cubic Ca$_{2}$SnZrO$_{6}$ (Fm-3m), at 20 GPa | DFT-PBEsol | calculated lowest direct bandgap: 4.462 eV
cubic sodium phosphide (Fm-3m) | DFT-PBE | calculated lowest direct bandgap: 0.543 eV
orthorhombic HfGeSi$_{2}$O$_{8}$ (Immm) | GW (G0W0 from PBE) | calculated lowest direct bandgap: 4.742 eV
cubic K2PtBr6 (Fm-3m) | PBE0@PBE | calculated lowest direct bandgap: 2.807 eV
GeSi2O6 (C222) | PBE0 | calculated lowest direct bandgap: 7.610 eV
beta-germanium(IV) nitride, +1% equibiaxial strain in (0001) | DFT (LDA) | calculated lowest direct bandgap: 1.606 eV
Ba3ZnP2S (P4/mmm) | DFT-PBE | calculated lowest direct bandgap: 0.820 eV
GaS (P-6m2) | GW (G0W0 from PBE) | calculated lowest direct bandgap: 2.717 eV [observed: GaS (hexagonal layered, P63/mmc): smallest direct gap = 3.1 eV]
zinc-blende tin carbide | DFT-HSE06 | calculated lowest direct bandgap: 2.688 eV
hexagonal RbSr$_{2}$AsI$_{2}$ (P-6m2) | GW (G0W0 from LDA) | calculated lowest direct bandgap: 1.349 eV
rhombohedral ordered In$_{0.25}$Ga$_{0.75}$P (R3m), -1.5% equibiaxial strain in (0001) | DFT-HSE06 | calculated lowest direct bandgap: 2.085 eV
SrCaO2 (P-6m2) | DFT-HSE06 | calculated lowest direct bandgap: 4.990 eV